Simulation summary

[rev-vdW-DF2//r2SCAN+rVV10] bare Ge(100)-p(2×2), buckled-dimer reconstruction, reaction SiH3* → SiH2* + H* (further dissociation; following SiH3(NiPr2) → SiH3* + NiPr2*; the grafted Si is bonded to one Ge of the surface), slab model with a 1.28 nm² lateral cell (remark: not checked against measurements; a state may be no true minimum): energy of reaction = 0.63 eV
[PBE0-D3(BJ) on r2SCAN+rVV10 geometries] SnO₂ glass, one Kr atom (remark: not checked against measurements; a learned potential made the glass): E(host + gas) − E(host) − E(free gas) at the most stable site (median of 5 cells) = 2.09 eV
[HSE06 ΔSCF] SiO2 on the polar faces of 4H-SiC, C atom (bonded to 1 H at 1.09 Å, 1 C at 1.70 Å and 2 Si at 1.86 to 1.87 Å; 3.8 Å from the defect's centre; 0.1 Å into the amorphous SiO2 from the interface at the Si face (0001) of 4H-SiC) at an O vacancy (charge +2; 2.7 Å into the amorphous SiO2 from the interface at the Si face (0001) of 4H-SiC) in a stack (remark: atoms' shifts narrowly missed their lab check; one small model of the interface; not converged with the cell's size): C 1s binding energy shift with respect to the same atom without the defect = 2.43 eV
[HSE06 on r2SCAN+rVV10 geometries] antipolar orthorhombic (Pbca) HfO2 with Gd on 6.25% of the cation sites and compensating vacancies on 1.56% of the O sites, clamped to the polar phase's (111) plane at +3% biaxial strain, in its own lowest orientation, one quasi-random Hf30Gd2O63 cell (remark: not checked against measurements; 4f levels left out): highest occupied state relative to that of the polar Pca2_1 film (anion alignment) = -0.07 eV, conduction band edge relative to that of the polar Pca21 film, with levels aligned at the anions = 0.54 eV
[rev-vdW-DF2] bond scission in RuCl₂(CO)₃* yielding RuCl(CO)₃* + Cl* on Al-terminated RuAl(100) after adsorption of an additional 14.9 Al atoms nm⁻², slab area 1.07 × 10⁻¹⁴ cm² per cell (remark: this method missed its lab check on clean surfaces' barriers; it may split as it lands; the layer is metastable; a lower path, on which other bonds change too, may exist): energy barrier for the surface reaction from the adsorbed initial state = 0.72 eV
[DFT (PBEsol)] Si(001)-(2×1) surface terminated with hydrogen except at the reaction site, band of the Si-H stretch of SiH3 bonded to Si (mixed with the Si-H stretch of SiH3 bonded to C; one mode per cell) at the reacting site after the step Si2H6(g) → SiH3* + SiH3* (at the two atoms of one dimer (bare Si and bare C)), computational cell 2.4 nm² in area (remark: the product may have lower forms): bond length averaged over the stretching bonds = 1.500 Å
[LAK ΔSCF on r2SCAN geometries] amorphous InZnO_x (In/Zn = 1/2), Zn atom (neighbours O at 1.98, 1.99 and 2.01 Å; H at 1.76 Å; nearest metal Zn at 2.96 Å; 1.76 Å from the defect) at an O vacancy holding two H (charge +2; as one H on metal and a hydroxyl; the missing O was bonded to 1 In and 3 Zn; nearest metals Zn at 1.9 Å, Zn at 2.0 Å, In at 2.2 Å, Zn at 2.2 Å and Zn at 2.8 Å) (remark: not checked against measurements; a learned potential made the glass; without the cell's charged background, about 0.2 eV higher per unit of positive charge): Zn 2p binding energy relative to the average for zinc in the defect-free film = 0.61 eV
[LAK on r2SCAN geometries] amorphous GaZnO_x (Ga/Zn = 2/1), Ga atom (with a share of the trapped electrons; neighbours O at 1.84, 1.91 and 1.95 Å; nearest metal Ga at 2.52 Å; 1.59 Å from the defect) at an O vacancy (charge 0; the missing O was bonded to 2 Ga and 1 Zn; nearest metals Ga at 1.5 Å, Ga at 1.6 Å, Zn at 2.4 Å, Zn at 3.1 Å and Ga at 3.2 Å) (remark: such values missed their lab check; a learned potential made the glass): ⁷¹Ga quadrupolar coupling constant C_Q = 16.4 MHz, electric field gradient asymmetry parameter = 0.81